{"compound": "isolated slab with 4 metal-atom layers built from bulk ferroelectric Pca21 Hf0.5Zr0.5O2 in the (101) orientation", "system": "polar axis c, Hf and Zr in alternate planes, with 1 × (OH⁻ added on the positive face and H⁺ added on the negative face) per 37 Å² cell", "method": "one-shot HSE06 on r²SCAN+rVV10 orbitals and geometries", "remark": "not checked against measurements; the bare film is only metastable", "reaction energy ΔE per +/− charge pair deposited on the surfaces of the adsorbate-free slab, with H2O as reactant (negative if downhill) [eV]": -2.473}